Calculated properties

niobium oxide dibromide (space group P-1, No. 2), isolated sheet, 2-layer slab / TM (remark: doubtful) / hole mass (harmonic mean over directions): 6.151 m_e
ordered In0.2Ga0.2Al0.6P (space group Imm2, No. 44) / r2SCAN+D4 / hole mass (harmonic mean over directions): 0.323 m_e
ordered HfS1.5Se0.5 (space group Pm, No. 6) / rVV10 / hole mass (harmonic mean over directions): 0.353 m_e
C3N2H4I (space group C2/m, No. 12) / r2SCAN+D3(BJ) (remark: doubtful) / hole mass (harmonic mean over directions): 3.535 m_e